| Compound | Space group | System | Theory | Result |
|---|---|---|---|---|
| RuAsSe | P21/c | on the lattice of FeAsSe | DFT-HSE06 | lowest optical phonon at the zone centre (negative if imaginary) 128.7 cm⁻¹ |
| Li2HfWO6 | R-3 | - | DFT-PBEsol | lowest optical phonon at the zone centre (negative if imaginary) 111.3 cm⁻¹; mean electronic relative permittivity 5.383; long-wavelength refractive index (mean over directions) 2.320; birefringence (extraordinary less ordinary index) 0.062 |
| NbWGeC3 | P3m1 | - | DFT-PBEsol | lowest optical phonon at the zone centre (negative if imaginary) 80.73 cm⁻¹ |
| Re3Si4 (rhenium silicide) | I4/mmm | - | DFT-r2SCAN | lowest optical phonon at the zone centre (negative if imaginary) 65.69 cm⁻¹ |